First-principles data

monoclinic ZrTe3 (zirconium tritelluride) (P21/m)
functional: HSE06 + SOC
undoped carriers of each sign (300 K): 1.1e+21 per cm³
undoped carriers of each sign (600 K): 1.1e+21 per cm³
undoped carriers of each sign (900 K): 1.1e+21 per cm³

monoclinic Y4SnTe4 (C2/m)
functional: HSE06 + SOC
undoped carriers of each sign (300 K): 6.9e+19 per cm³
undoped carriers of each sign (600 K): 8.7e+19 per cm³
undoped carriers of each sign (900 K): 1.2e+20 per cm³

rhombohedral CdInSbS (R3m)
functional: r2SCAN + SOC
remark: The undoped crystal's own electrons and holes change the coefficient by 10 μV/K or more up to 10¹⁹ per cm³ at 300 K, up to 10¹⁹ at 600 K and up to 10²⁰ at 900 K, and the second set's often at heavier doping and lower temperature too. Those values hang on the gap, and on giving electrons and holes the same relaxation time. r2SCAN usually makes a gap too narrow. HSE06 gives these bands a gap of 0.04 eV
undoped carriers of each sign (300 K): 4.2e+18 per cm³
undoped carriers of each sign (600 K): 1.3e+19 per cm³
undoped carriers of each sign (900 K): 2.5e+19 per cm³

monoclinic Cu2CdGeSeS3 (Cm)
functional: r2SCAN + SOC
remark: The undoped crystal's own electrons and holes change the coefficient by 10 μV/K or more up to 10¹⁸ per cm³ at 600 K and up to 10¹⁹ at 900 K, and the second set's often at heavier doping and lower temperature too. Those values, of which some even have their sign reversed, hang on the gap, and on giving electrons and holes the same relaxation time. r2SCAN usually makes a gap too narrow. HSE06 gives these bands a gap of 1.40 eV
undoped carriers of each sign (600 K): 8e+16 per cm³
undoped carriers of each sign (900 K): 1.2e+18 per cm³

Rb2Sn2O3 (R-3m)
functional: HSE06 + SOC
undoped carriers of each sign (900 K): 7.4e+14 per cm³

scheelite-type silver pertechnetate
functional: r2SCAN + SOC
undoped carriers of each sign (900 K): 3.1e+16 per cm³

tetragonal BaSeS2 (P-421m)
functional: r2SCAN + SOC
undoped carriers of each sign (900 K): 1.1e+16 per cm³

sulvanite-type copper tantalum telluride
functional: HSE06 + SOC
undoped carriers of each sign (900 K): 9e+15 per cm³

Cu2In2Se3S (C2)
functional: r2SCAN + SOC
remark: The undoped crystal's own electrons and holes change the coefficient by 10 μV/K or more up to 10¹⁸ per cm³ at 300 K, up to 10¹⁹ at 600 K and up to 10²⁰ at 900 K, and the second set's often at heavier doping and lower temperature too. Those values, of which some even have their sign reversed, hang on the gap, and on giving electrons and holes the same relaxation time. r2SCAN usually makes a gap too narrow. HSE06 gives these bands a gap of 0.85 eV
undoped carriers of each sign (300 K): 2.1e+17 per cm³
undoped carriers of each sign (600 K): 2.6e+18 per cm³
undoped carriers of each sign (900 K): 8.9e+18 per cm³

Sr3GeO (Imma)
functional: HSE06 + SOC
undoped carriers of each sign (300 K): 6e+13 per cm³
undoped carriers of each sign (600 K): 6.1e+16 per cm³
undoped carriers of each sign (900 K): 9.2e+17 per cm³

orthorhombic CsCeCuS3 (Cmcm)
functional: HSE06 + SOC
remark: The electrons are so heavy that they may hop rather than move in bands, which the calculation assumes
undoped carriers of each sign (900 K): 3.1e+16 per cm³

chalcopyrite ZnGeSb2
functional: HSE06 + SOC
undoped carriers of each sign (300 K): 4e+14 per cm³
undoped carriers of each sign (600 K): 1.7e+17 per cm³
undoped carriers of each sign (900 K): 1.9e+18 per cm³

monoclinic As2SeS2 (P21/c)
functional: HSE06 + SOC
undoped carriers of each sign (900 K): 1.8e+15 per cm³

YAsS (Pnma)
functional: HSE06 + SOC
undoped carriers of each sign (300 K): 1.7e+18 per cm³
undoped carriers of each sign (600 K): 9.3e+18 per cm³
undoped carriers of each sign (900 K): 2e+19 per cm³

NbO2 (I41/a)
functional: r2SCAN + SOC
remark: The undoped crystal's own electrons and holes change the coefficient by 10 μV/K or more up to 10¹⁹ per cm³ at 600 K and up to 10²⁰ at 900 K, and the second set's often at heavier doping and lower temperature too. Those values, of which some even have their sign reversed, hang on the gap, and on giving electrons and holes the same relaxation time. r2SCAN usually makes a gap too narrow. HSE06 gives these bands a gap of 1.27 eV
undoped carriers of each sign (300 K): 8.5e+15 per cm³
undoped carriers of each sign (600 K): 3.2e+18 per cm³
undoped carriers of each sign (900 K): 3.2e+19 per cm³

HoBi (Fm-3m)
functional: r2SCAN + SOC
remark: The undoped crystal's own electrons and holes change the coefficient by 10 μV/K or more up to 10²¹ per cm³ at 300 K, up to 10²¹ at 600 K and up to 10²¹ at 900 K, and the second set's often at heavier doping and lower temperature too. Those values, of which some even have their sign reversed, hang on the overlap, and on giving electrons and holes the same relaxation time. r2SCAN can close a real gap. In the DFT code and without spin-orbit coupling, HSE06 gives these bands no gap
undoped carriers of each sign (300 K): 6.3e+20 per cm³
undoped carriers of each sign (600 K): 6.5e+20 per cm³
undoped carriers of each sign (900 K): 6.7e+20 per cm³

cubic CdPo (cadmium polonide) (F-43m)
functional: r2SCAN + SOC
remark: The undoped crystal's own electrons and holes change the coefficient by 10 μV/K or more up to 10¹⁹ per cm³ at 300 K, up to 10¹⁹ at 600 K and up to 10²⁰ at 900 K, and the second set's often at heavier doping and lower temperature too. Those values, of which some even have their sign reversed, hang on the gap, and on giving electrons and holes the same relaxation time. r2SCAN can close a real gap. HSE06 gives these bands no gap
undoped carriers of each sign (300 K): 2.2e+18 per cm³
undoped carriers of each sign (600 K): 7e+18 per cm³
undoped carriers of each sign (900 K): 1.4e+19 per cm³

monoclinic BiS2 (bismuth disulfide) (C2/m)
functional: HSE06 + SOC
undoped carriers of each sign (900 K): 3.7e+16 per cm³

pyrite-type ZnSe2 (Pa-3)
functional: HSE06 + SOC
undoped carriers of each sign (900 K): 7.8e+15 per cm³

orthorhombic ordered Mg0.5Hg0.5Se (Pmn21)
functional: HSE06 + SOC
undoped carriers of each sign (900 K): 8.3e+15 per cm³

orthorhombic HgP2 (Pna21)
functional: HSE06 + SOC
undoped carriers of each sign (900 K): 1.3e+15 per cm³

SrPo (Fm-3m)
functional: r2SCAN + SOC
undoped carriers of each sign (600 K): 4.2e+14 per cm³
undoped carriers of each sign (900 K): 3.9e+16 per cm³

cubic Cu2MoO4 (Fd-3m)
functional: r2SCAN + SOC
remark: The undoped crystal's own electrons and holes change the coefficient by 10 μV/K or more up to 10¹⁸ per cm³ at 600 K and up to 10²⁰ at 900 K, and the second set's often at heavier doping and lower temperature too. Those values, of which some even have their sign reversed, hang on the gap, and on giving electrons and holes the same relaxation time. r2SCAN usually makes a gap too narrow. HSE06 gives these bands a gap of 1.94 eV
undoped carriers of each sign (600 K): 9e+16 per cm³
undoped carriers of each sign (900 K): 5.2e+18 per cm³

Ba3Ga2O6 (I4/mmm)
functional: r2SCAN + SOC
undoped carriers of each sign (900 K): 2.4e+16 per cm³